First-principles data

We ran PBE+D3(BJ) on As at the Se position in hexagonal Ga₂SSe [No. 187] (1 in 8) (remark: doubtful: the moment doesn't fit the electron count, so bands are partly filled on this k-mesh) and found that its net spin moment of the cell is 0.555 μB and its largest spin moment on one atom is 0.047 μB. We ran PBE on Si at the Al position in chalcopyrite copper aluminum disulfide [No. 122] (1 in 8) (remark: doubtful) and found that its net spin moment of the cell is 0.110 μB and its largest spin moment on one atom is 0.021 μB.